DFT results

r2SCAN+rVV10 predicts that RbBaUSe4 (I4mm) has a formation energy from the elements of -1.7 eV per atom.
r²SCAN predicts that Ca3Si4P6 (P21/m) has a formation energy from the elements of -0.7 eV per atom.